Calculated properties

- Ge3Br2I4 (P-3m1, trigonal): optB88-vdW electron effective mass 0.52 m_0
- BiAu2AsO8 (C2, monoclinic): SCAN electron effective mass 1.43 m_0
- GeBi2Sb2Se7 (P3m1, trigonal): r²SCAN (remark: doubtful: the gap is so narrow that the bands may be inverted) electron effective mass 0.14 m_0
- Y2InSc2N5 (R-3m, rhombohedral): LAK electron effective mass 0.40 m_0
- PbCdSe2 (P3m1, trigonal): optB88-vdW electron effective mass 0.34 m_0
- Sn3S2Se4 (Cm, monoclinic): PBE+D3(BJ) electron effective mass 0.29 m_0
- Ca3P4 (Fdd2, orthorhombic): PBE (remark: doubtful) electron effective mass 0.43 m_0
- NbLaBa2O6 (C2/m, monoclinic), +2% biaxial strain parallel to (100), zero out-of-plane strain: PBE electron effective mass 0.87 m_0
- AlCuF4 (Cmmm, orthorhombic): LDA electron effective mass 0.60 m_0
- In4TeSe2S (Cm, monoclinic): r²SCAN electron effective mass 0.69 m_0
- CuAu-ordered Al0.5In0.5As, under uniaxial strain of +1.6% in the [110] direction, other dimensions fixed: GLLB-SC electron effective mass 0.08 m_0
- cubic BaSnO3 (Pm-3m), -0.5% uniaxial strain along [001]: r²SCAN electron effective mass 0.19 m_0; vs experimental value: BaSnO3 (Pm-3m): electron mass = 0.35 m_e (film, 9e+19 carriers per cm³, La-doped, heteroepitaxial on SrTiO3, IR spectroscopy)
- ordered Cd0.5Zn0.5Te (P3m1, trigonal): BLYP electron effective mass 0.04 m_0
- ordered W0.25Mo0.75S2 (Pmm2, orthorhombic), biaxially strained by +1% in the (010) plane: GFN1-xTB (tight binding) (remark: doubtful: it relaxed to a cell whose proportions differ from the given one's by over 8%) electron effective mass 0.80 m_0
- Ga2InN3 (I-4m2, tetragonal): PBE electron effective mass 0.09 m_0
- W3MoTe8 (Pmm2), +3% biaxial strain in the (010) plane: rev-vdW-DF2 electron effective mass 0.58 m_0
- HfPbO2S (P4/mmm, tetragonal): PBEsol electron effective mass 0.17 m_0
- SnBa2GeF8 (P4mm, tetragonal): r2SCAN+rVV10 electron effective mass 0.67 m_0
- orthorhombic lead chloride, biaxially strained by +2.25% in the (010) plane: r²SCAN (remark: doubtful) electron effective mass 0.91 m_0
- SnGeO2 (Cmc21): MS2 electron effective mass 0.43 m_0
- Cd2PbSe3 (Imm2, orthorhombic): PBE electron effective mass 0.37 m_0
- Cd4Mg2S3Se3 (P3m1, trigonal): WC electron effective mass 0.13 m_0
- ordered AlP0.5Sb0.5 (R3m, rhombohedral), external pressure of 2 GPa: PBE+D3(BJ) electron effective mass 0.34 m_0
- Bi2Sr3O8 (R-3m, rhombohedral), lattice parameters set to Sr3V2O8 values: PBEsol electron effective mass 0.22 m_0